HSE06 on r2SCAN geometries run on amorphous gallium zinc oxide with an atomic Ga:Zn ratio of 1:5, O atom (bonded to 1 Ga and 3 Zn; 2.94 Å from the defect) at interstitial H (charge -1; as a hydroxyl; nearest metals Zn at 2.5 Å, Zn at 2.6 Å, Zn at 2.7 Å, Zn at 2.8 Å and Zn at 2.9 Å) (remark: such values missed their lab check; a learned potential made the glass; metals trap two of the electrons, and in HSE06 such forms are almost never as stable as charge +1; includes a lasting rearrangement of the glass) finished: C_Q(¹⁷O) = -3.25 MHz
HSE06 on r2SCAN geometries run on amorphous gallium zinc oxide with an atomic Ga:Zn ratio of 2:1, O atom (bonded to 3 Ga; 3.99 Å from the defect) at interstitial H (charge +1; as a hydroxyl; nearest metals Zn at 2.3 Å, Ga at 2.4 Å, Zn at 2.8 Å, Ga at 3.0 Å and Ga at 3.1 Å) (remark: such values missed their lab check; a learned potential made the glass) finished: C_Q(¹⁷O) = 5.23 MHz